Computed values

We ran r2SCAN+rVV10 + harmonic transition-state theory on rescaled r2SCAN geometries and vibrations on Br migration by the interstitial mechanism in TiAlN2 (space group I41/amd) (at rest Br takes a site of N and pushes that atom out, in the fastest direction, within the (001) plane, under 1 bar each of HBr and H2, as if the solution stayed dilute and no compound formed) (remark: not checked against measurements; the small cell strains the interstitial, raising its energy; the small cell strains the saddle, raising its energy; one saddle of the network is mostly a move of host atoms, with an assumed prefactor; a lower path may have been missed) and found that its log10 permeability in atoms/(m·s) at 100 °C is -181.2, its log10 permeability in atoms/(m·s) at 400 °C is -93.3 and its log10 permeability in atoms/(m·s) at 800 °C is -52.5.
We ran ωB97M-V//r2SCAN+rVV10 on the reaction NH3 → NH2* + H* (dissociative adsorption) on bare β-phase Ga2O3 (010) surface (A = 1.37 nm² per surface cell) (remark: not checked against measurements) and found that its E_ads before reaction (negative = bound) is -1.96 eV, its E(product) − E(separated reactants) is -2.58 eV and its E_rxn at the most stable site found (product vs. separated reactants) is -2.90 eV.
We ran rev-vdW-DF2 on TiI adsorbed on Al-terminated γ-TiAl(110) precovered with 17.5 Al per nm² (in-plane cell area 1.37 nm²) (remark: this method missed its lab check on clean surfaces) and found that its formation energy relative to Ti(s), HI(g) and H2(g) is -1.60 eV and its coverage-induced change in adsorption energy from the clean surface (positive if weaker) is 0.12 eV.
We ran HSE06 on a complex of a substitutional gallium impurity at the aluminum site and a substitutional fluorine impurity at the oxygen site in α-alumina (charge 0, spin 1/2, about C1 symmetry, nucleus: F with 3 Al at 1.80 to 2.10 Å, part of the defect, 2.29 Å from the atom with the most spin) (remark: this charge is never the stable one; in a test radical the isotropic part was over 25% off the all-electron value) and found that its smallest-magnitude principal value of the ¹⁹F hyperfine tensor is 1231 MHz, its principal value of A(¹⁹F) with the second-largest magnitude is 1233 MHz, its largest-magnitude principal value of the ¹⁹F hyperfine tensor is 1546 MHz and its AFC^core(¹⁹F) is -47.1 MHz.
When the MoI4/BH3 process for Mo, MoI4(g) + 4 BH3(g) → Mo(s) + 4 BH2I(g) + 2 H2(g) is calculated with CCSD(T) with measured sublimation enthalpies, the ΔH_298K for the reaction is -2.55 eV.
We ran r2SCAN on an O atom (bonded to 3 In at 2.12 to 2.18 Å) in amorphous InZnO_x (In/Zn = 2/1) (non-defective cell, melt-quench realization 5) (remark: such values missed their lab check; a learned potential made the glass) and found that its electric quadrupole coupling constant C_Q of the O-17 nucleus is 2.99 MHz and its electric-field-gradient (EFG) asymmetry η is 0.30.
We ran r2SCAN+rVV10 on a single magnesium adatom on a bare ZrN(100) surface (remark: this method missed its lab check on barriers; the program warned about an electronic state) and found that its lowest hopping diffusion barrier is 0.503 eV.
When W(CO)6 adsorbate on θ-TaN(0001) with 100% NH occupancy of the next N layer sites (coverage 1.12 × 10¹⁴ cm⁻², molecular state) is calculated with rev-vdW-DF2 (remark: not checked against measurements; an idealized termination), the adsorbate binding energy Eb (more negative = stronger binding) is -0.36 eV.
When Zn at the Σ5 (310)[001] symmetric tilt grain boundary in fcc Al (substitutional at Al site, 3.96 solute atoms/nm²) is calculated with r2SCAN, the shortest zinc-aluminum distance is 2.50 Å and the Δδn (normal expansion, relative to clean GB) is -0.09 Å.
When a complex of an oxygen interstitial and a substitutional zirconium impurity at the yttrium site in cubic yttrium oxide (charge +1, C1 symmetry, local vibrational mode: the only one, mainly a stretch of O-O) is calculated with r2SCAN, the fractional contribution to the kinetic energy of the mode from one oxygen atom located 1.48 Å from the defect oxygen is 0.53, the fractional contribution of the defect's oxygen atom to the kinetic energy of the mode is 0.47 and the displacement angle θ relative to ⟨110⟩ (defect O) is 3 deg.
We ran DD-RSH-CAM on Pt on Al's site in GaAl3P4 (space group P-43m) (an ordered alloy) (remark: a charge may not be stable) and found that its max. stable charge state q is 2 e.
We ran HSE06 on r2SCAN geometries on an O atom (bonded to 2 In and 1 Ga; to 3 In and 1 Ga without the defect; 2.64 Å from the defect) at an O vacancy (charge 0; the missing O was bonded to 3 In and 1 Ga; nearest metals In at 1.7 Å, In at 2.3 Å, Ga at 2.5 Å, Ga at 2.8 Å and In at 2.8 Å) in amorphous In-Ga-Zn oxide (In:Ga:Zn = 2:3:1) (remark: such values missed their lab check; a learned potential made the glass) and found that its electric quadrupole coupling constant C_Q of the O-17 nucleus is 4.29 MHz.
When a C atom (in CH3; bonded to 3 H, and to 3 W of the surface) of the adsorbed product of the step InMe3 → InMe2* + Me* on W(110), with half a layer of O in threefold hollows (2×1) (coverage 0.88 per nm²) is calculated with r2SCAN ΔSCF on r2SCAN+rVV10 geometries (remark: its lab check passed, but had no case like this; the product may have lower forms), the C 1s core-level binding energy (CLBE, Fermi-level reference, aligned to one measured peak) is 283.93 eV.
We ran DD-r2SCAN on a substitutional carbon impurity at the oxygen site in baddeleyite (zirconia) (on O bonded to 3 Zr at 2.09 Å on average, magnetization 2 μB per cell at charge +2 and 1 μB per cell at charge +1, not the lowest-energy form at charge +2) (remark: one charge is never the lowest (negative U)) and found that its ΔQ (+2/+1) is 2.09 amu^½ Å and its maximum displacement of any atom between the q = +2 and q = +1 geometries is 0.12 Å.
When a substitutional silver impurity at the gallium site in hexagonal gallium nitride (charge +1, spin 3/2, about C3v symmetry, nucleus: Ga with 4 N at 1.93 to 1.96 Å, 3.24 Å from the atom with the most spin, mean of 3 alike) is calculated with HSE06 (remark: the isotropic part lacks core polarization), the isotropic hyperfine parameter a(⁶⁹Ga) is -22.5 MHz and the dipolar hyperfine coupling T(⁶⁹Ga) (A∥ = A_iso + 2T) is 0.78 MHz.
We ran r2SCAN on r2SCAN+rVV10 geometries on HfS2(P-3m1):Br_S 1.04%, 3.1×10²⁰ cm⁻³ (periodically doped bulk layered solid, neutral dopants, cell held at the pristine r2SCAN+rVV10 size and shape, no spin-orbit interaction) (remark: not checked against measurements) and found that its energy of the lowest split conduction-band-edge level in the doped crystal relative to the undoped edge is -0.058 eV, its spectral weight (split conduction band edge, lowest level) is 24 %, its shift of the second-lowest split CBM level upon doping is -0.014 eV, its unfolded spectral weight of the second-lowest component of the split conduction band minimum is 59 %, its 3rd-lowest CBM sublevel shift (doped minus undoped) is 0.096 eV and its w3 of the split conduction band minimum is 16 %.